{"compound": "SrCuO2", "space_group": "Cmcm", "system": "Zn substituting for Cu, 1 in 8", "method": "PBEsol", "lattice constant a [Å]": 3.565, "lattice constant b [Å]": 16.06, "lattice constant c [Å]": 3.937, "mean distance from the doped site to its 4 nearest neighbours [Å]": 1.964, "change in volume per atom [%]": 0.539}
{"compound": "HfMgAs₂ (10-10)", "space_group": "R-3m", "system": "6.6 Å film", "method": "rev-vdW-DF2", "density of states within about 0.2 eV of the Fermi level [states/eV per atom]": 0.411}
{"compound": "BaMg2PtAu", "space_group": "I4mm", "system": "(100) surface, 6.6 Å film", "method": "HSEsol", "calculated band gap [eV]": 0.00}
{"compound": "Ni₇Fe₂", "space_group": "P-62m", "system": "Co at the Fe position, 1 in 6", "method": "PBEsol", "lattice constant a [Å]": 6.739, "lattice constant c [Å]": 2.431, "mean distance from the doped site to its 11 nearest neighbours [Å]": 2.426, "change in volume per atom [%]": -0.199}
{"compound": "ordered MoS₁.₅Te₀.₅", "space_group": "P2/m", "method": "PET-OMat-S+D3(BJ) (machine-learned potential)", "energy of formation [eV per atom]": -0.82}
{"compound": "Zn₃RhCa₂", "space_group": "R-3m", "system": "neutral Ca vacancy, 24-atom cell", "method": "r2SCAN", "mean outward shift of the defect site's first shell of neighbours [Å]": -0.033, "largest shift of a host atom [Å]": 0.555}
{"compound": "Hf3S3Se2Te", "space_group": "R3", "system": "sheet, 1 layer", "method": "r²SCAN+D3(BJ)", "electron affinity [eV]": 4.84}
{"compound": "PdFe₄Hf₅ (101)", "space_group": "P4/mmm", "system": "9.1 Å film", "method": "PBEsol", "remark": "doubtful", "spin polarisation near the Fermi level [%]": -16.45}